Simulation summary

crystal, symmetry, system, method, result
trigonal Lu2O2Te, P-3m1, -, PBEsol, E_f -2.86 eV per atom
rhombohedral lead tin sulfide Pb3SnS4, R-3m, at 2 GPa, evGW@r²SCAN, computed VBM–CBM gap 0.33 eV
monoclinic potassium indium iodide K2InI5, C2, -, PBEsol, V/N 47.9 Å3/atom
monoclinic ordered CuAlSe0.5S0.5Te, C2, -, r2SCAN, computed lowest direct bandgap 1.178 eV